Calculated properties

With LAK on r2SCAN geometries, we obtain for an O atom (bonded to 2 Ga and 1 Zn; 3.62 Å from the defect) at an O vacancy holding one H (charge +1; as H on metal; the missing O was bonded to 1 Ga and 2 Zn; nearest metals Ga at 1.9 Å, Zn at 2.1 Å, Zn at 2.2 Å, Zn at 3.0 Å and Ga at 3.0 Å) in low-density a-InGaZnO₄ (ρ = 5.24 g/cm³) (remark: such values missed their lab check; a learned potential made the glass; includes a lasting rearrangement of the glass) a C_Q(¹⁷O) of -3.89 MHz.